formula  symmetry  theory  remark  volume [A^3/atom]
tetragonal LaCu5F8  I-4m2  r²SCAN  doubtful: two programs disagree under PBEsol  14.7